Computed values

Compound & Symmetry & Case & Method & Remark & Result \\
\hline
GaNi$_2$V & I4/mmm, No. 139 & - & PBEsol & - & DOS within ~0.4 eV of E$_F$ 1.068 states/eV per atom \\
AuCuO$_2$ & P6$_3$/mmc, No. 194 & - & r2SCAN+D4 & doubtful: it includes the strain energy of another functional's geometry & formation energy -0.51 eV atom⁻¹ \\
N$_4$Ta$_2$TiW & P3m1, No. 156 & Pb$_\text{Ta}$ (site 1 of 2), 1 in 8 & HISS & - & DOS within ~0.4 eV of E$_F$ 0.148 states/eV per atom \\
CoMoNi$_2$Si$_5$(010) & Imm2, No. 44 & 5.7 Å film & r2SCAN & - & DOS within ~0.2 eV of E$_F$ 0.371 states/eV per atom \\
BaLaSi$_2$Zn$_2$ & P-3m1, No. 164 & - & r2SCAN+SOC & - & DOS within ~0.2 eV of E$_F$ 0.522 states/eV per atom \\
B$_3$Ga$_2$P$_5$ & Imm2, No. 44 & S$_\text{P}$ (next to 1 B), 1 in 15 & HSE06 & - & calculated largest E$_g$ near the Fermi energy 0.443 eV; calculated occupied-unoccupied gap 0.000 eV \\
CuIn$_3$La$_3$Pd$_2$ & P31m, No. 157 & neutral Pd$_\text{In}$, 27-atom cell & HSE06 & - & DOS within ~0.4 eV of E$_F$ 0.495 states/eV per atom \\
Al$_2$Ni$_2$PtRu & P4mm, No. 99 & - & r2SCAN & - & DOS within ~0.4 eV of E$_F$ 0.834 states/eV per atom \\